First-principles data

crystal  system  method  remark  result
TiN(111), with a full layer of NH in the places of the next N  reaction N-H* + Sn(NMe2)4 → N-Sn(NMe2)3* + HNMe2 (first ligand exchange), 0.93 nm² simulation cell  r²SCAN+rVV10  a structure isn't fully relaxed  zero-point correction to E_ads before reaction 0.01 eV
Ge(110), with one H on each top Ge atom  etch step (*Ge)(*GeH)2GeH + I(g) → (*Ge)(*GeH)2Ge• + HI(g) (I• taking H), 1.36 nm² cell  r²SCAN+rVV10  without the halogen atom's spin-orbit coupling  ΔZPE for reactant adsorption -0.07 eV; zero-point contribution to ΔE_rxn from separated reactants to separated products -0.06 eV
clean (111)A surface of InP with 2×2 reconstruction  reaction In(CH3)3(g) → In(CH3)2* + CH3* (dissociative adsorption; In(CH3)2 goes to the P atom and CH3 to the In atom) at two bonded surface atoms (bare In and bare P), 1.80 nm² simulation cell  r²SCAN+rVV10  -  zero-point correction to E_ads before reaction 0.02 eV; zero-point vibrational contribution to the energy of reaction, with the separated reactants as the zero of energy and the product as the final state 0.05 eV
hydroxylated α-Al₂O₃ substrate, (0001) face, bridging OH site density 15.3 nm⁻²  reaction O-AlH2(NEtMe2)* + H2O → O-AlH(OH)(NEtMe2)* + H2 (co-reactant's ligand exchange; following O-H* + AlH3(NEtMe2) → O-AlH2(NEtMe2)* + H2; the grafted Al is bonded to one O and one OH of the surface), 1.37 nm² simulation cell  r²SCAN+rVV10  -  zero-point correction to E_ads before reaction 0.06 eV
F-terminated bixbyite Y₂O₃(111) (3.1 F nm⁻²)  ligand transfer F* + AlCl(CH3)2 → CH3* + AlFCl(CH3), which hands CH3 to a top Y atom (originally bonded to 3 O and 3 F), in-plane supercell area: 1.94 nm2  r²SCAN+rVV10  the reagent may bind far more strongly at the surface's O  ΔZPE of adsorption before reaction 0.03 eV
beta-PbF₂ (111)  ligand transfer F* + AlCl(CH3)2 → Cl* + AlF(CH3)2, which hands Cl to a top Pb atom (originally bonded to 7 F), in-plane supercell area: 1.35 nm2  r²SCAN+rVV10  -  ΔZPE of adsorption before reaction 0.04 eV
β-Si₃N₄(0001) (NH₂: 6.0 nm⁻², NH: 6.0 nm⁻²)  etch step (*N)2(*NH)Si(CH3) + H2O(g) → (*N)2(*NH)Si(OH) + CH4(g) (H2O replacing CH3), lateral cell size: 1.50 nm²  r²SCAN+rVV10  -  ΔZPE for reactant adsorption 0.1 eV; zero-point contribution to ΔE_rxn from separated reactants to separated products 0.04 eV
hydroxylated bixbyite In₂O₃(111) surface with a bridging OH density of 3.4 nm⁻²  reaction O-H* + AlCl3 → O-AlCl2* + HCl (first ligand exchange), 1.78 nm² simulation cell  r²SCAN+rVV10  -  zero-point correction to E_ads before reaction 0.04 eV; zero-point vibrational energy (ZPVE) correction to the reaction energy between separated reactants and separated products -0.06 eV
(110)-oriented ZnF₂ surface  ligand transfer F* + CCl4 → Cl* + CFCl3, which hands Cl to a top Zn atom (originally bonded to 5 F), in-plane supercell area: 1.65 nm2  r²SCAN+rVV10  -  ΔZPE of adsorption before reaction 0 eV; zero-point vibrational energy correction to the overall reaction energy, separated reactants to separated products 0.02 eV
amorphous HfO2 with 6.7 OH per nm²  reaction O-Hf(NEtMe)3* + H2O → O-Hf(NEtMe)2(OH)* + HNEtMe (co-reactant's ligand exchange; following O-H* + Hf(NEtMe)4 → O-Hf(NEtMe)3* + HNEtMe; the grafted Hf is bonded to two O and one OH of the surface), 1.19 nm² cell  r²SCAN+rVV10  one patch of a glass that a learned potential made; the reference surface relaxed to a lower form  zero-point correction to E_ads before reaction 0.10 eV; zero-point vibrational energy (ZPVE) correction to the reaction energy between separated reactants and separated products 0.11 eV
Si(111):Cl with one Cl per top Si  etch step (*Si)2SiCl2 + Cl2(g) → (*Si)SiCl3 + *SiCl (Cl2 breaking the Si-Si back bond; once the site has reacted with 1 Cl2), in-plane supercell area: 1.15 nm2  r²SCAN+rVV10  an adsorbed atom starts beneath the surface; includes the strain of a crowded layer  ΔZPE of adsorption before reaction 0.01 eV
otherwise adsorbate-free InN(101̄0) surface  reaction GaCl3(g) + NH2* → NH(GaCl2)* + HCl(g) (exchange with a surface group; the two bonds swap partners) at a surface In atom, H on an adjacent N, 1.61 nm² surface cell  r²SCAN+rVV10  the surface rearranged as it relaxed  zero-point correction to E_ads before reaction 0.03 eV; zero-point vibrational energy (ZPVE) correction to the reaction energy between separated reactants and separated products -0.14 eV
F-covered monoclinic ZrO₂(1̄11), 18.0 F atoms/nm²  ligand transfer F* + SiBr4 → Br* + SiFBr3, which hands Br to a top Zr atom (originally bonded to 5 F and 3 O), in-plane supercell area: 1.33 nm2  r²SCAN+rVV10  the starting site has a lower form; the surface is metastable, as it has a lower form  ΔZPE of adsorption before reaction 0.01 eV
bare (110) surface of InAs  etch step *In + *AsH2 + HF(g) → *In-F + AsH3(g) (HF turning AsH2 into AsH3; once the site has reacted with 2 HF), lateral cell size: 1.57 nm²  r²SCAN+rVV10  -  ΔZPE for reactant adsorption 0.08 eV; zero-point contribution to ΔE_rxn from separated reactants to separated products -0.05 eV
(100)-oriented LiF surface  ligand transfer F* + SiHCl(CH3)2 → H* + SiFCl(CH3)2, which hands H to a top Li atom (originally bonded to 5 F), in-plane supercell area: 1.18 nm2  r²SCAN+rVV10  -  ΔZPE of adsorption before reaction 0.01 eV
clean (0001) surface of Ru  reaction CCTBA → CO* + C11H10Co2O5* (dissociative adsorption), 1.01 nm² simulation cell  r²SCAN+rVV10  -  zero-point correction to E_ads before reaction 0.00 eV; zero-point vibrational contribution to the energy of reaction, with the separated reactants as the zero of energy and the product as the final state -0.11 eV
F-terminated β-Ga₂O₃(010) (11.6 F/nm²)  ligand transfer F* + Htfac → tfac* + HF (tfac = trifluoroacetylacetonate), which hands tfac to a top Ga atom (originally bonded to 3 F and 2 O), in-plane supercell area: 1.37 nm2  r²SCAN+rVV10  the surface is metastable, as it has a lower form  ΔZPE of adsorption before reaction 0.02 eV; zero-point vibrational energy correction to the overall reaction energy, separated reactants to separated products -0.10 eV
a-InGaZnO₄ at a surface coverage of 6.9 OH/nm²  reaction O-H* + SnCl4 → O-SnCl3* + HCl (first ligand exchange), computational cell spanning 1.16 nm^2  r²SCAN+rVV10  one patch of a glass that a learned potential made  zero-point correction to the adsorption energy of the unreacted molecule 0.02 eV
clean GaAs(001) with the β2(2×4) reconstruction  reaction CBr4(g) → CBr3* + Br* (dissociative adsorption) at the two atoms of one dimer (bare As and bare As), first-layer dimer, supercell area 2.55 nm²  r²SCAN+rVV10  the adsorbed state is at another site  zero-point correction to E_ads before reaction 0.00 eV
Si₀.₅Ge₀.₅(100)(2×1) with one Cl per dimer atom  etch step (*Ge)2(*SiCl)GeCl + Cl(g) → Ge-Cl-Si, with the radical bridging the two atoms whose bond has parted (Cl• breaking the Ge-Si dimer bond, from the Ge side), before the step the site Ge has bonds of 2.16 (to Cl), 2.44 and 2.45 (to Ge) and 2.47 Å (to Si), 1.22 nm² slab cell  r²SCAN+rVV10  one random arrangement of the alloy; without the halogen atom's spin-orbit coupling  ΔZPE of adsorption before reaction 0.01 eV
otherwise clean GaP(110)  reaction PH3(g) + Cl* → PH2* + HCl(g) (exchange with a surface group; the molecule's H atom bonds to the surface group's Cl atom, and the rest of the molecule stays on the surface) at a surface Ga atom, a neighbouring P bears H, 1.25 nm² cell  r²SCAN+rVV10  -  zero-point correction to the adsorption energy of the unreacted molecule 0.09 eV; change in zero-point energy from isolated reactants to isolated products -0.03 eV
amorphous Si₂N₂O surface with 1.7 NH₂/nm², 3.4 OH/nm² and 3.4 NH/nm²  etch step (*NH)(*O)SiF2 + HCl(g) → (*O)SiClF2···*NH2 (HCl adding across the Si-N back bond; once the site has reacted with 1 HF), 1.18 nm² cell, at the silicon atom that initially has bonds of 1.58 and 1.60 Å to fluorine, 1.62 Å to oxygen and 1.68 Å to nitrogen  r²SCAN+rVV10  a proton is already shared or passed in the adsorbed state; one patch of a glass that a learned potential made; one site of one small amorphous model; the surface is metastable, as it has a lower form  ΔZPE for reactant adsorption 0.13 eV
bare RuO₂(110) surface  reaction Ti(NMe2)4 → Ti(NMe2)3* + NMe2* (dissociative adsorption), 1.18 nm² simulation cell  r²SCAN+rVV10  r2SCAN+rVV10's magnetism here may be an artefact  zero-point correction to E_ads before reaction -0.04 eV
a-Ta₂O₅ surface with OH coverage of 4.7 nm⁻²  etch step HBr(g) → Br (held as an anion, near the surface but with no covalent bond to it) + H (on 1 O) (HBr splitting its H-Br bond, starting over Ta and O), lateral cell size: 1.27 nm²  r²SCAN+rVV10  one patch of a glass that a learned potential made; the surface is metastable, as it has a lower form  ΔZPE for reactant adsorption 0.04 eV; zero-point energy difference, product minus isolated reactants 0.13 eV